{"compound": "a-(GeO2)0.77(SiO2)0.16(Bi2O3)0.07", "method": "r2SCAN+rVV10", "remark": "a learned potential made the glass; the cells have voids", "harmonic heat capacity at 100 K [J/g·K]": 0.201, "harmonic heat capacity at 150 K [J/g·K]": 0.286, "harmonic heat capacity at 200 K [J/g·K]": 0.351, "harmonic heat capacity at 250 K [J/g·K]": 0.404, "harmonic heat capacity at 300 K [J/g·K]": 0.446, "harmonic heat capacity at 400 K [J/g·K]": 0.506}
{"compound": "a-Mo31W19Si10B40 (at.%)", "method": "r2SCAN meta-GGA", "remark": "a learned potential made the glass", "harmonic heat capacity at 500 K [J/g·K]": 0.314, "harmonic heat capacity at 600 K [J/g·K]": 0.323}
{"compound": "a-Ge42Se58 (at.%)", "method": "r2SCAN+rVV10", "remark": "a learned potential made the glass", "harmonic heat capacity at 500 K [J/g·K]": 0.320, "harmonic heat capacity at 600 K [J/g·K]": 0.322}
{"compound": "amorphous Al48Si24B19Zr9 oxide", "method": "r2SCAN+rVV10", "remark": "a learned potential made the glass", "harmonic heat capacity at 100 K [J/g·K]": 0.245, "harmonic heat capacity at 150 K [J/g·K]": 0.396, "harmonic heat capacity at 200 K [J/g·K]": 0.527, "harmonic heat capacity at 250 K [J/g·K]": 0.635, "harmonic heat capacity at 300 K [J/g·K]": 0.724, "harmonic heat capacity at 400 K [J/g·K]": 0.855}
{"compound": "a-Ge27Si37Te36 (at.%)", "method": "r2SCAN+rVV10", "remark": "a learned potential made the glass", "harmonic heat capacity at 500 K [J/g·K]": 0.316, "harmonic heat capacity at 600 K [J/g·K]": 0.320}
{"compound": "Ni59Al22Nb12W7 amorphous alloy (at.%)", "method": "r2SCAN meta-GGA", "remark": "a learned potential made the glass; some cells are partly ordered", "harmonic heat capacity at 500 K [J/g·K]": 0.373, "harmonic heat capacity at 600 K [J/g·K]": 0.377}
{"compound": "a-Ge15Te15S70 (at.%)", "method": "r2SCAN+rVV10", "remark": "a learned potential made the glass", "harmonic heat capacity at 500 K [J/g·K]": 0.456, "harmonic heat capacity at 600 K [J/g·K]": 0.461}
{"compound": "Fe57Hf13Co10B20 amorphous alloy (at.%)", "method": "r2SCAN meta-GGA", "remark": "a learned potential made the glass", "harmonic heat capacity at 100 K [J/g·K]": 0.186, "harmonic heat capacity at 150 K [J/g·K]": 0.256, "harmonic heat capacity at 200 K [J/g·K]": 0.299, "harmonic heat capacity at 250 K [J/g·K]": 0.325, "harmonic heat capacity at 300 K [J/g·K]": 0.343, "harmonic heat capacity at 400 K [J/g·K]": 0.363}
{"compound": "a-(SiO2)0.621(La2O3)0.242(ZrO2)0.137", "method": "r2SCAN+rVV10", "remark": "a learned potential made the glass", "harmonic heat capacity at 500 K [J/g·K]": 0.555, "harmonic heat capacity at 600 K [J/g·K]": 0.580}
{"compound": "a-Si0.63Al0.37O0.965N0.567", "method": "r2SCAN+rVV10", "remark": "a learned potential made the glass", "harmonic heat capacity at 500 K [J/g·K]": 0.980, "harmonic heat capacity at 600 K [J/g·K]": 1.04}
{"compound": "a-(B2O3)0.333(MgO)0.533(SiO2)0.133", "method": "r2SCAN+rVV10", "remark": "a learned potential made the glass", "harmonic heat capacity at 500 K [J/g·K]": 1.15, "harmonic heat capacity at 600 K [J/g·K]": 1.22}
{"compound": "a-Ge15Si21Te56Se8 (at.%)", "method": "r2SCAN+rVV10", "remark": "a learned potential made the glass", "harmonic heat capacity at 500 K [J/g·K]": 0.257, "harmonic heat capacity at 600 K [J/g·K]": 0.259}